DFT results

At the DFT-PBEsol level, GaAlNP in P3m1 (-1.2% uniaxial strain along [11-20]) shows a calculated band-gap energy of 0.00 eV.